a learned potential (on structures that it relaxed and DFT didn't) predicts that Be13Si2P6 (I-43m, cubic) (ion: Be, by: vacancy, directions: 1) has a migration barrier for Be by vacancies along the easiest path, by a learned potential of 0.72 eV.

a learned potential (on structures that it relaxed and DFT didn't) predicts that ScBe4C2N (R3m, rhombohedral) (ion: Be, by: vacancy, directions: 1) has a migration barrier for Be by vacancies along the easiest path, by a learned potential of 0.70 eV.